Computed values

compound	symmetry	case	theory	result
FeAlSi	I4mm	neutral point defect Fe<sub>Si</sub>, 27-atom simulation cell	AM05	density of states N(E) averaged over approximately E<sub>F</sub> ± 0.4 eV 0.382 states/eV per atom; spin polarization near E<sub>F</sub> -15.45 %; total magnetization of the cell 9.67 μ_B; maximum spin magnetic moment on a single atom 2.257 μ_B
monoclinic Zr2TiRuN4	P21/m, monoclinic	neutral N vacancy (next to 3 Ti and 3 Zr), periodic cell with 32 atoms	HSEsol	density of states N(E) averaged over approximately E<sub>F</sub> ± 0.4 eV 0.214 states/eV per atom